DFT results

L12 Ni₃Fe by WC => density of states within about 0.2 eV of the Fermi level 0.755 states/eV per atom, mean Fermi velocity 3.227 10⁵ m/s, spin polarisation near the Fermi level -59.33 %, largest spin moment on one atom 2.891 μB; vs measured: ordered moment = 2.97 μB (Cu3Au type, for Fe, ordered, neutron diffraction)
trigonal Cu₂InAlO₄ in #164, (101̄0)-oriented surface, 10.6 Å slab by DFT-LDA => ionization energy 5.33 eV
rhombohedral CdScInO₄ in #160, (112̄0)-oriented surface, 3.5 Å slab by r2SCAN meta-GGA => surface energy 0.97 J/m²
cubic Li₂AuGa in #216, (110)-oriented surface, 6.5 Å slab by DFT (PBEsol) => density of states within about 0.2 eV of the Fermi level 0.380 states/eV per atom
trigonal Sr₆Mg₁₁AlSb₁₂ in #157 by HSE06 hybrid DFT (remark: doubtful: the moment doesn't fit the electron count, so bands are partly filled on this k-mesh) => calculated gap between filled and empty levels 0.000 eV, largest spin moment on one atom 0.020 μB
rhombohedral GeBiSbSe₄ in #160, 2D sheet, 1-layer slab by HSE06 hybrid DFT (remark: doubtful) => electron affinity 4.82 eV
rhombohedral Ga₂CS in #160, (112̄0)-oriented surface, 7.0 Å slab by HSE06@PBE => calculated band gap 1.76 eV
ZrTi2N3 in P-3m1, neutral N vacancy (next to 6 Ti), 24-atom cell, from the pure elements by PET-OMat-S (machine-learned potential) => formation energy 2.71 eV
tetragonal CoCuAl₂ in #123, Cu_Co (q = 0), 32-atom supercell, elemental reference states by r2SCAN meta-GGA (remark: doubtful: it includes the strain energy of another functional's geometry) => formation energy 1.32 eV
monoclinic Al₂AsN in #8, (010)-oriented surface, 8.9 Å slab by r2SCAN meta-GGA => electron affinity 3.71 eV
half-Heusler ZrCoSb by r2SCAN meta-GGA => lattice constant a 6.065 Å, density 8.094 g/cm³, mean distance to the nearest neighbour 2.626 Å, shortest distance between two atoms 2.626 Å; vs measured: a = 6.068 Å (MgAgAs type (half-Heusler))
In3Ga3As5Sb in P3m1, neutral Ga vacancy (site 1 of 3), 36-atom cell by DFT (PBEsol) (remark: doubtful) => net spin moment of the cell 0.953 μB